r2SCAN meta-GGA run on Al7P3As3Sb (Imm2, #44) finished: calculated largest gap near E_F = 1.171 eV, calculated gap between the highest occupied and lowest unoccupied levels = 1.171 eV
HISS run on La2Ni2O5 (C2/c) finished: calculated largest gap near E_F = 3.335 eV, calculated gap between the highest occupied and lowest unoccupied levels = 3.335 eV, maximum spin magnetic moment on a single atom = 1.733 μ_B
HSE06 hybrid DFT run on Zn8S7Se (P-4m2), Hg substituting for Zn (site 3 of 4), 12.5% Hg finished: calculated largest gap near E_F = 2.268 eV, calculated gap between the highest occupied and lowest unoccupied levels = 2.268 eV
r2SCAN meta-GGA run on CsRb3Cu2As2 (Pm, #6), neutral As-on-Cu antisite (As_Cu), 32-atom cell finished: calculated largest gap near E_F = 0.878 eV, calculated gap between the highest occupied and lowest unoccupied levels = 0.878 eV
ωB97X run on GeBi2Te4 (R-3m), Pt substituting for Ge, 1 in 4 (remark: doubtful) finished: calculated largest gap near E_F = 4.091 eV, calculated gap between the highest occupied and lowest unoccupied levels = 4.091 eV [observed: undoped GeBi2Te4 (R-3m): band gap 0.18 eV]
DD-RSH-CAM run on baddeleyite titanium(IV) oxide finished: calculated largest gap near E_F = 4.657 eV, calculated gap between the highest occupied and lowest unoccupied levels = 4.657 eV [observed: TiO2 (phase not stated): band gap 3.3 eV]
r2SCANh run on Ba3GeO5 (P-43m, #215), Ca replacing Ba (Ca_Ba), 1 in 12 finished: calculated largest gap near E_F = 3.506 eV, calculated gap between the highest occupied and lowest unoccupied levels = 3.506 eV
r2SCAN meta-GGA run on LiVPO5 (Pnma), Zn substituting for Li, 1 in 4 finished: calculated largest gap near E_F = 1.267 eV, calculated gap between the highest occupied and lowest unoccupied levels = 0.000 eV
r2SCANh run on Ni2GeO4 (nickel orthogermanate) (I4_1/amd, #141), Bi replacing Ge (Bi_Ge), 1 in 4 (remark: doubtful: the moment doesn't fit the electron count, so bands are partly filled on this k-mesh) finished: calculated largest gap near E_F = 1.109 eV, calculated gap between the highest occupied and lowest unoccupied levels = 0.000 eV, net spin magnetization integrated over the cell = 15.5 μ_B, maximum spin magnetic moment on a single atom = 1.694 μ_B
optB88-vdW run on orthorhombic zinc germanium dinitride, W replacing Zn (W_Zn), 1 in 8 (remark: doubtful: the moment doesn't fit the electron count, so bands are partly filled on this k-mesh) finished: calculated largest gap near E_F = 1.757 eV, calculated gap between the highest occupied and lowest unoccupied levels = 0.000 eV [observed: ZnGeN2 (Pna21): band gap 3.4 eV (vapor-liquid-solid grown, photoluminescence)]
r2SCAN meta-GGA run on YAgSn2Se4 (P2/m, #10), neutral Se-on-Ag antisite (Se_Ag), 32-atom cell finished: calculated largest gap near E_F = 0.647 eV, calculated gap between the highest occupied and lowest unoccupied levels = 0.000 eV
GGA-PBEsol run on Cs4Cl3Br (I4/mmm, #139) finished: calculated largest gap near E_F = 4.577 eV, calculated gap between the highest occupied and lowest unoccupied levels = 4.577 eV
HSE06 hybrid DFT run on SrTa4O11 (P6_322, #182), P replacing O (P_O) (site 2 of 3), 1 in 22 finished: calculated largest gap near E_F = 1.930 eV, calculated gap between the highest occupied and lowest unoccupied levels = 1.930 eV, net spin magnetization integrated over the cell = 1 μ_B, maximum spin magnetic moment on a single atom = 0.513 μ_B
HSE06 hybrid DFT run on Ge9Si (I-4), neutral H interstitial, 40-atom cell finished: calculated largest gap near E_F = 0.683 eV, calculated gap between the highest occupied and lowest unoccupied levels = 0.000 eV
r2SCAN+rVV10 run on CoAl2S4 (I4_1/amd, #141) (remark: not the ground state) finished: calculated largest gap near E_F = 1.060 eV, calculated gap between the highest occupied and lowest unoccupied levels = 1.060 eV
GFN1-xTB (tight binding) run on W3MoS7Se (Pm), Cl substituting for S (site 6 of 7), 1 in 28 (remark: doubtful: it relaxed to a cell whose proportions differ from the given one's by over 8%) finished: calculated largest gap near E_F = 1.372 eV, calculated gap between the highest occupied and lowest unoccupied levels = 0.000 eV